r2SCAN+U predicts that RhCoCuF₆ (Pc) has a density of electronic states at εF of 0.39 per eV per atom.
DFT-r2SCAN gives Fe2Co2Pt3 (Cmmm) a density of electronic states at εF of 0.47 per eV per atom.
DFT-r2SCAN predicts that SnAlMg₁₄ (Amm2) has a density of electronic states at εF of 0.39 per eV per atom.
DFT-r2SCAN predicts that InAu₆Sr₁₂ (Im3̄) has a density of electronic states at εF of 0.81 per eV per atom.
DFT-r2SCAN predicts that Al₁₀Fe₂Sr (Cmcm) has a density of electronic states at εF of 0.31 per eV per atom.
DFT-r2SCAN gives Cr3PdPt12 (P4/mmm) a density of electronic states at εF of 1.26 per eV per atom.
DFT-r2SCAN gives Mg2AlSn (P21/m) a density of electronic states at εF of 0.23 per eV per atom.
DFT-r2SCAN gives Au₅Pd₄Y (C2/m) a density of electronic states at εF of 0.31 per eV per atom.
DFT-r2SCAN predicts that SnNi₂Tb₆ (Immm) has a density of electronic states at εF of 0.85 per eV per atom.
r2SCAN+U gives SrCeI4 (C2/c) a density of electronic states at εF of 0.50 per eV per atom.
DFT-r2SCAN predicts that γ-molybdenum monocarbide has a density of electronic states at εF of 0.19 per eV per atom.
DFT-r2SCAN gives RhZnTeO₆ (P3̄1c) a density of electronic states at εF of 0.38 per eV per atom.